Simulation summary

## Ba2AgAu (space group Amm2)
PBEsol with the coupling to phonons results
linear specific heat coefficient: 8.81 mJ/(mol K²)